Calculated properties

Compound  Space group  Method  Remark  Result
orthorhombic Pd2B(110)/rhombohedral Bi2Se3(0001) junction  -  r2SCAN+rVV10  this method failed a lab check: work of separation  work of separation 0.919 J/m²
fcc Au(111)/trigonal CaO2H2(0001) junction  -  r2SCAN+rVV10  -  shortest distance across 2.35 Å; interface dipole 0.924 eV
F-43m YPtSb(100) on Fm-3m LiH(100)  -  r2SCAN+rVV10  -  work of separation 1.06 J/m²; shortest distance across 1.68 Å; interface dipole 1.55 eV
trigonal ZrS2(0001)/hexagonal YCuO2(11-20) junction  -  r2SCAN+rVV10  -  work of separation 0.663 J/m²; shortest distance across 2.47 Å; interface dipole 1.35 eV
P63/mmc CuS(0001) on Cmc21 Si2N2O(010)  -  r2SCAN+rVV10  this method failed a lab check: work of separation  work of separation 1.07 J/m²
trigonal Ti2O(01-11)/cubic ScPd3(100) junction  -  r2SCAN+rVV10  -  work of separation 3.51 J/m²; shortest distance across 2.44 Å; contact potential -1.22 eV
P63/mmc Tl(10-11) on P21/c ZrO2(11-1)  -  r2SCAN+rVV10  -  shortest distance across 2.67 Å; interface dipole -0.217 eV
hexagonal Y-Pb compound Y5Pb3  No. 193  r²SCAN  -  bulk modulus 62 GPa
Ru3Ta on top of ZrO2  -  r²SCAN  a learned potential made the glass; this method failed a lab check: effective work function on HfO₂  effective work function 4.30 eV
P63/mmc Zn(0001) on Pm-3m MgPd(110)  -  r2SCAN+rVV10  -  work of separation 1.84 J/m²; shortest distance across 2.54 Å; contact potential 0.0602 eV
P21/m HfS3(001) on Pnma LaYO3(001)  -  r2SCAN+rVV10  -  work of separation 0.463 J/m²; shortest distance across 3.06 Å; interface dipole -0.0142 eV
CuZn(110)/ε-TaN-structured TaN(10−11)  -  r2SCAN+rVV10  -  work of separation 2.44 J/m²; work of adhesion (at most twice the metal's surface energy) 2.44 J/m²; contact angle 59.4 degrees; spacing 1.67 Å
cubic NiAl(110)/hexagonal Ti3Se4(10-10) junction  -  r2SCAN+rVV10  -  shortest distance across 2.37 Å; contact potential 1.29 eV
ZnS0.25Se0.4375Te0.3125/Ge heterojunction, pseudomorphic on Ge(110)  -  HSE06 with spin–orbit coupling  -  hole barrier from the first layer into the second -1.07 eV; calculated first layer's gap 1.91 eV; calculated second layer's gap 0.716 eV
orthorhombic Ag2SeO4(001) grown on trigonal Mg3Nb6O11(0001)  -  r2SCAN+rVV10 with HSE06 band edges  -  valence offset (film less substrate) -1.40 eV; conduction offset (film less substrate) -0.548 eV
tetragonal Li2CN2(101) grown on hexagonal CaIn2P2(0001)  -  r2SCAN+rVV10 with HSE06 band edges  -  valence offset (film less substrate) -2.81 eV; conduction offset (film less substrate) 0.967 eV
trigonal HfSe2(0001) grown on rhombohedral RbHoSe2(0001)  -  r2SCAN+rVV10 with HSE06 band edges  4f levels left out  valence offset (film less substrate) -0.478 eV; conduction offset (film less substrate) -2.04 eV
fcc Au(100)/PbFCl-type CaHBr(001)  -  r2SCAN+rVV10 with HSE06 band edges  this method failed a lab check: a barrier's change between two metals on one substrate  electron barrier 2.22 eV; hole barrier 2.93 eV
I41/amd In2S3(001) on Fm-3m SrTe(100)  -  r2SCAN+rVV10  -  work of separation 0.457 J/m²; shortest distance across 2.93 Å; interface dipole 0.703 eV
ZrNI/Sb2Te3 bilayer  -  r2SCAN+rVV10 with HSE06 band edges  -  electron barrier from the lower sheet into the upper 0.214 eV
InSe(0001) (P6_3/mmc)/trigonal BaMg2Sb2(0001) junction  -  r2SCAN+rVV10  -  work of separation 0.318 J/m²; shortest distance across 3.05 Å; interface dipole 0.285 eV
orthorhombic FeAl3Si2(001)/cubic TiN(100) junction  -  r2SCAN+rVV10  -  work of separation 2.07 J/m²; shortest distance across 2.00 Å; contact potential 1.46 eV
hexagonal Re(0001)/PbFCl-type NdSF(001) junction  -  r2SCAN+rVV10  -  shortest distance across 2.41 Å; interface dipole 0.356 eV
orthorhombic ZrPtGe(101)/hexagonal Hf(10-10) junction  -  r2SCAN+rVV10  -  work of separation 4.07 J/m²; shortest distance across 2.51 Å; contact potential 0.625 eV
C15 HfMo2(110)/orthorhombic PtSi(101) junction, coincidence cell 2  -  r2SCAN+rVV10  -  work of separation 4.30 J/m²; shortest distance across 2.42 Å; contact potential -1.37 eV
ε-GaSe(0001)/orthorhombic Na2PtO2(010) junction  -  r2SCAN+rVV10  -  work of separation 0.438 J/m²; shortest distance across 3.02 Å; interface dipole 0.591 eV
SnSe2/Cu2WS4 bilayer  -  r2SCAN+rVV10 with HSE06 band edges  this method failed a lab check: barrier for holes  hole barrier from the lower sheet into the upper 0.125 eV
rhombohedral RbHoO2(10-14) grown on perovskite LaLuO3(111)  -  r2SCAN+rVV10 with HSE06 band edges  4f levels left out  valence offset (film less substrate) 0.135 eV; conduction offset (film less substrate) -1.36 eV
antifluorite Rh2P(110)/cubic Cu3TaSe4(110) junction  -  r2SCAN+rVV10  this method failed a lab check: work of separation  work of separation 1.18 J/m²
cubic Ca(110)/perovskite YScO3(100) junction  -  r2SCAN+rVV10  -  shortest distance across 2.18 Å; interface dipole 0.449 eV
I4/mmm Ca2ZnN2(001) on F-43m InP(110)  -  r2SCAN+rVV10  -  work of separation 0.699 J/m²; shortest distance across 2.26 Å; interface dipole -2.46 eV
Ru/InAs(100)  -  r²SCAN  -  interface energy 1.24 J/m²